Nb4B2SnTe (P-6m2)
functional: MACE-MPA-0 (machine-learned potential)
volume: 16.4 Å³ per atom

Ge3C (R3m)
functional: PBEsol
volume: 17.1 Å³ per atom

Fr2CuAgTiSe4 (C222)
functional: PBEsol
volume: 28.7 Å³ per atom

NbMo<sub>2</sub>Al<sub>9</sub> (#69)
functional: r2SCAN
volume: 15.2 Å³ per atom

CaIn<sub>4</sub>Sb<sub>2</sub> (#166)
functional: PBEsol
volume: 26.8 Å³ per atom

Ca3PbS4 (P4/mmm), at 2 GPa
functional: r2SCAN
volume: 23.4 Å³ per atom

Sr4InGa5Si2 (Imm2)
functional: PET-OMat-S (machine-learned potential)
volume: 26.3 Å³ per atom

Pr2Fe3CuB4 (C222)
functional: PET-OMat-S (machine-learned potential)
volume: 13.3 Å³ per atom